Simulation summary

[DFT-PBEsol] AgRh (space group P4/mmm): ρ_calc = 11.55 g/cm^3, mean nearest-neighbor separation = 2.692 Å, mean bond length at the Rh site for 12-fold coordination = 2.782 Å, mean bond length at the Ag site for 12-fold coordination = 2.782 Å
[MACE-MPA-0 (machine-learned potential)] MgOsO3 (space group R-3c): bulk modulus B_0 = 179 GPa